Calculated properties

According to HSE06, a C_{La} center in A-type La2O3 (charge +3, spin 1, about C1 symmetry, nucleus: La with 7 O at 2.35 to 2.77 Å, 2.77 Å from the atom with the most spin) (remark: a lower, rearranged state exists; not fully relaxed; the isotropic part lacks core polarization) has a ¹³⁹La A-tensor principal component (smallest in magnitude) of -8.77 MHz, a lanthanum-139 principal hyperfine constant A2 (second largest in magnitude) of -10.6 MHz and a lanthanum-139 principal hyperfine constant Azz (largest in magnitude) of -11.7 MHz.